With r²SCAN on HSE06 geometries, we obtain for C_B-Mg_B in BN (space group F-43m, cubic) (charge -1, spin 1/2, about C1 symmetry, nucleus: B with 4 N at 1.50 to 1.58 Å, 2.36 Å from the atom with the most spin) (remark: this charge is never the stable one) a nuclear quadrupole coupling constant of ¹¹B of -0.41 MHz and a spin density integrated over the atom's Voronoi cell of 0.023 electrons.